DFT results

## CaNbF7(11-1) surface (P21/m), top layer F, then 3 F, from the bulk band edges
r²SCAN results
E_vac − E_VBM: 9.92 eV

## Ca3Zr2O7 (Cmcm), (311) surface, ending in half a plane of O over 2 Ca, half a plane of O and O
r²SCAN results
height of occupied surface states above the valence-band maximum (VBM): 0.18 eV
half the trace of the surface stress tensor (tensile positive): 0.6 N/m

## ordered AlAs0.5P0.5 (P-4m2), substitutional C on the P site (C_P)
r2SCAN with HSE06 band edges results
(0/-) acceptor level above the valence band: 0.07 eV
(0/-) acceptor level below the conduction band: 1.85 eV

## diamond-cubic Ge (Fd-3m), P–B complex (P_Ge–B_Ge)
HSE results
remark: shallow levels aren't counted
equilibrium charge state over the whole gap: 0 e

## half-Heusler ScNiSb (F-43m), H at an interstitial site (H_i), at the allowed chemical potentials that minimize its formation energy
r2SCAN with HSE06 band edges results
remark: further charges may be stable
formation energy E_f of the defect with charge +1 for a Fermi level at the top of the valence band: 1.50 eV
formation energy E_f of the defect with charge -1 for a Fermi level at the top of the valence band: 2.16 eV

## BaV2O6 (C222), Va_Ba migration, ion charge: 2, path: the easiest
r2SCAN on a learned potential's paths results
migration barrier: 1.74 eV

## ordered Hg0.5Cd0.5S (Pna21), S on the Cd site (S_Cd), at the allowed chemical potentials that minimize its formation energy
r2SCAN+rVV10 with HSE06 band edges results
remark: further charges may be stable
formation energy E_f of the defect with charge +3 for a Fermi level at the top of the valence band: 0.86 eV
formation energy E_f of the defect with charge +2 for a Fermi level at the top of the valence band: 0.68 eV
formation energy E_f of the defect with charge +1 for a Fermi level at the top of the valence band: 1.04 eV
formation energy E_f of the defect with charge 0 for a Fermi level at the top of the valence band: 1.71 eV

## HfSiO4 (I41/amd), N on O's site next to Si on Hf's site
HSE results
remark: N_O–Si_Hf(+4) may not be converged
defect magnetic moment μ in the q = +4 state: 1 μB

## perovskite YGaO3 (Pnma), Mg on Y's site
r2SCAN with HSE06 band edges results
luminescence band width at 300 K for capture of an electron by the defect with charge 0: 0.71 eV

## Na2Sb4O7 (C2/c), substitutional F on the O site (F_O), 8f site, fractional coordinates 0.14, 0.14, 0.49
r2SCAN with HSE06 band edges results
(+/-) transition level above the valence band: 2.90 eV
(+/-) transition level below the conduction band: 1.14 eV

## C8H7CoN3O2S2 (P-1), (010) surface, ending in H (out of HN) over H, S, half a plane of C, H (out of CH2), CHO (out of C3HO), 2 C (out of C3HO), N, CH (out of CH2), half a plane of C, H, N (out of HN) and CS
r2SCAN+rVV10 results
vertical relaxation of surface hydrogen (negative towards the centre of the slab): -0.40 Å

## LaCr0.5V0.5O3 (P21/c), random-alloy phase
r2SCAN+U results
average first-neighbour V–O interatomic distance: 2.00 Å
average first-neighbour Cr–O interatomic distance: 1.99 Å

## AgC3O5N5 (P21/c), self-trapped hole
r²SCAN results
trapping energy E_trap: 0.43 eV
height of the level above the top of the valence band: 1.01 eV
lattice deformation energy: 0.58 eV
hopping barrier: 0.17 eV

## 4H-SiC (P63mc), As–As complex (As_Si–As_Si)
HSE results
remark: a level of As_Si–As_Si(0) may be missing
association energy (EF at the CBM, isolated defects minus complex): -0.19 eV
association energy (neutral pair from neutral constituents, isolated defects minus complex): -0.19 eV

## V2B3 (Cmcm), neutral vacant B site (Va_B), 4c site (0, 0.48, 0.25), under B-rich conditions
r²SCAN results
defect formation energy: 1.23 eV

## Cs2Al2Si3O10(010) surface (Fdd2), top layer AlO, then O
r²SCAN results
height of occupied surface states above the valence-band maximum (VBM): 1.42 eV
half the trace of the surface stress tensor (tensile positive): 0.4 N/m

## ordered In0.75Al0.25As (P-43m), As on the Al site (As_Al)
r2SCAN+rVV10 with HSE06 band edges results
luminescence band width at 300 K for capture of an electron by the defect with charge +2: 0.23 eV

## Sr3LaP3(210) surface (P213), top layer SrLa, then P, from the bulk band edges
HSE results
E_vac − E_VBM: 3.34 eV

## Fe2(HPO3)3 (P63/m), neutral vacant O site (Va_O), 12i site at (0.16, 0.73, 0.58), O-rich conditions
r2SCAN+U results
net magnetic moment change Δμ: 0.0 μB

## MgCoBO4 (Pnma), Co on the Mg site (Co_Mg)
r2SCAN with HSE06 band edges results
(+/0) donor level above the valence band: 2.15 eV
(+/0) donor level below the conduction band: 2.25 eV

## BaIrP (P213)
r²SCAN results
N(EF) with SOC: 0.28 per eV per atom

## orthorhombic-I ZrO2 (Pbca), Zr vacancy
r2SCAN with HSE06 band edges results
remark: further charges may be stable
(2+/+) double donor level above the valence band: 1.07 eV
(2+/+) double donor level below the conduction band: 4.30 eV
(+/0) donor level above the valence band: 1.26 eV
(+/0) donor level below the conduction band: 4.12 eV
(0/-) acceptor level above the valence band: 1.47 eV
(0/-) acceptor level below the conduction band: 3.91 eV

## MnSb2O6(0001) surface (P-31m), top layer half a plane of Mn, then 3 O
r2SCAN+U results
magnetic moment within the atomic spheres of the uppermost Mn atoms: 4.02 μB

## C4H8Cl2NpO3(11-1) surface (C2/c), top layer Cl (out of HCl), then H, H (out of HCl) and H
r2SCAN+rVV10 results
magnetic moment within the atomic spheres of the uppermost Np atoms: 0.79 μB